We ran transition-state theory on rev-vdW-DF2//r²SCAN+rVV10 (no better than guessing on published processes) on the initial uptake of MoOCl4 after the inhibitor butanal (100 Pa; a full layer wherever it stays) on bare Mo(110) versus amorphous SiO2 with 4.1 OH per nm² (precursor at 10 Pa) (remark: this method missed its lab check on sticking probabilities; first steps on ideal surfaces, not a film's selectivity; one patch of a glass that a learned potential made; the limits are for a further step that takes 1 s or no time; the slab has a lower form; this approach missed its lab check on selectivity; uptake on Mo(110) is rough) and found that its lower bound on log10 of the ratio of uptake rates, Mo(110) to SiO2, at 250 °C is -9.7, its lower bound on log10 of the ratio of uptake rates, Mo(110) to SiO2, at 400 °C is -7.7, its lower bound on log10 of the ratio of uptake rates, Mo(110) to SiO2, at 550 °C is -7.3, its upper estimate of log10 of the uptake rate on Mo(110) relative to SiO2 at 250 °C is 2.3, its upper estimate of log10 of the uptake rate on Mo(110) relative to SiO2 at 400 °C is -6.1 and its upper estimate of log10 of the uptake rate on Mo(110) relative to SiO2 at 550 °C is -4.9.